crystal	system	theory	remark	Gibbs energy rise at 25 °C (between the two points that set ωB97M-V's barrier) [kJ/mol]
F⁻ attack on a ZrF3-OZr(OH)3 cluster representing ZrO2 with Zr–O bond rupture in aqueous medium	3 further explicit waters, etchant at 1 mol/L, a path on which the metal first binds the new group	B3LYP-D4/C-PCM	this method missed its lab check; the metal has fewer neighbors than in many solids, so may react far more easily than its film; the metal may hold too few waters; ωB97M-V's barriers on metals are below measured ones; forms with a further bridge, which can be much lower, were left out	70.8
Ge–Si bond oxidation in GeH(SiH3)2-SiH3 (SiGe model cluster) by aqueous HO2⁻	3 further explicit waters, etchant at 1 mol/L, multistep oxidation	B3LYP-D4/C-PCM	this method missed its lab check; ωB97M-V's barriers for Ge and SiGe are far above those from measured etch rates	49.3
aqueous-phase rupture of the Si–O linkage by H2O in hafnium silicate modeled as the cluster Si(OH)3-OHf(OH)3	3 further explicit waters, in pure water, associative path	B3LYP-D4/C-PCM	this method missed its lab check; the metal has fewer neighbors than in many solids, so may react far more easily than its film; the metal may hold too few waters; forms with a further bridge, which can be much lower, were left out	92.8
Ge–N hydrolysis step in wet etching of surface-oxidized germanium nitride by pure water (Ge(OH)3-NHGe(OH)3 cluster)	3 further explicit waters, in pure water, associative path	B3LYP-D4/C-PCM	this method missed its lab check	46.2
Si-O bond-breaking step in wet etching of low-k OSG (modeled by the Si(CH3)2F-OSiH3 cluster) by HF plus H3O⁺ in water	3 further explicit waters, etchant at 1 mol/L, its parts already together, direct path with no adduct	B3LYP-D4/C-PCM	this method missed its lab check; a lower path may exist	96.3
the aqueous cleavage of the Si-C bond of SiF3-CH3 (a cluster model of a low-k organosilicate) by F⁻	4 further explicit waters, etchant at 1 mol/L, associative path	B3LYP-D4/C-PCM	this method missed its lab check	137.3
neutral Si–N hydrolysis of Si(OH)3-NHSiH3 (Si3N4 cluster model) in water	3 further explicit waters, in pure water, associative path	B3LYP-D4/C-PCM	this method missed its lab check; ωB97M-V's Si-N barriers are far below those from measured etch rates	90.9
the aqueous cleavage of the In-O bond of In(OH)2(H2O)-OZn(OH)(H2O)2 (a cluster model of an oxide of In, Ga, Zn or Sn, such as IGZO or ITO) by H2O2 (keeping its O-O bond)	3 further explicit waters, etchant at 1 mol/L, a path on which the metal first binds the new group	B3LYP-D4/C-PCM	this method missed its lab check; the metal has fewer neighbors than in many solids, so may react far more easily than its film; the metal may hold too few waters; ωB97M-V's barriers on metals are below measured ones; forms with a further bridge, which can be much lower, were left out	36.2
aqueous cleavage of the Si-O bond of Si(OH)3-OH by water (helped by H3PO4)	3 further explicit waters, etchant at 1 mol/L, associative path	B3LYP-D4/C-PCM	this method missed its lab check	75.3
the aqueous oxidation of the Si-H bond of Si(SiH3)(PH2)(OH)-H (a cluster model of silicon with phosphorus) by peracetic acid	3 further explicit waters, etchant at 1 mol/L, multistep oxidation	B3LYP-D4/C-PCM	this method missed its lab check	94.6
hydrolytic cleavage of the germanium–silicon bond of the SiGe model compound Ge(GeH3)(SiH3)(OH)-SiH3 by H2O in an aqueous medium	3 further explicit waters, in pure water, direct path with no adduct	B3LYP-D4/C-PCM	this method missed its lab check; ωB97M-V's barriers for Ge and SiGe are far above those from measured etch rates	170.1
the aqueous cleavage of the Si-N bond of Si(NHSiH3)2(OH)-NHSiH3 (a cluster model of silicon nitride) by HF with H3PO4	3 further explicit waters, etchant at 1 mol/L, its parts already together, associative path	B3LYP-D4/C-PCM	this method missed its lab check; another path, with a much lower barrier, may be taken instead; ωB97M-V's Si-N barriers are far below those from measured etch rates	78.4
breaking of the Ge-O bond in a cluster model of GeO2, Ge(OH)3-OGeH3, by aqueous H2O2 along a pathway that preserves the latter's O-O bond	3 further explicit waters, etchant at 1 mol/L, associative path	B3LYP-D4/C-PCM	this method missed its lab check	50.5
aqueous cleavage of the Sn-O bond of Sn(OH)3-OGa(OH)2(H2O) (a cluster model of an oxide of In, Ga, Zn or Sn, such as IGZO or ITO) by acid hydrolysis with H3O⁺	3 further explicit waters, etchant at 1 mol/L, hydrolysis	B3LYP-D4/C-PCM	this method missed its lab check; the metal has fewer neighbors than in many solids, so may react far more easily than its film; the metal may hold too few waters; ωB97M-V's barriers on metals are below measured ones; forms with a further bridge, which can be much lower, were left out	37.8
the aqueous cleavage of the Si-O bond of SiF3-OSi(OH)2F (a cluster model of SiO2) by HF with H3O⁺	3 further explicit waters, etchant at 1 mol/L, its parts already together, associative path	B3LYP-D4/C-PCM	this method missed its lab check	28.1
HCl-induced Ge-Ge bond breaking in GeH2(GeH3)-GeH3 (a germanium cluster model) in water	3 further explicit waters, etchant at 1 mol/L, its parts already together, direct path with no adduct	B3LYP-D4/C-PCM	this method missed its lab check; ωB97M-V's barriers for Ge and SiGe are far above those from measured etch rates	148.3